[r²SCAN+rVV10] polar Pca2_1 HfO₂(001) slab between two IrAl(110) electrodes held at the same potential, 8 cation planes thick, CsCl-type IrAl strained to fit the film, abrupt single-domain model, polarization counted from cubic fluorite, polarized from bottom to top, with one O moved from the film's outermost layer into the electrode at the bottom interface, one per 79 Å², neutral cell, planes counted from the interface that the polarization points away from (remark: not checked against measurements): out-of-plane polar offset Δz(cation–anion) at cation plane 2 = 0.29 Å, out-of-plane polar offset Δz(cation–anion) at cation plane 3 = 0.30 Å, out-of-plane polar offset Δz(cation–anion) at cation plane 4 = 0.30 Å, out-of-plane polar offset Δz(cation–anion) at cation plane 5 = 0.31 Å, out-of-plane polar offset Δz(cation–anion) at cation plane 6 = 0.31 Å, out-of-plane polar offset Δz(cation–anion) at cation plane 7 = 0.32 Å
[TASK] nitrogen vacancy with an added hydrogen atom near the interface of SiO₂ deposited on the polar faces of GaN, distance from interface 1 1.3 Å, within GaN, (0001) Ga-face in contact with SiO₂ (remark: one site in one model; a metastable level in HSE06; includes a wider rearrangement of the stack; its depth differs with its charge; the same calculation in HSE06 missed its lab check): defect transition level (+2/+1) above E_V of GaN = 2.30 eV, defect transition level (+1/0) above E_V of GaN = 0.90 eV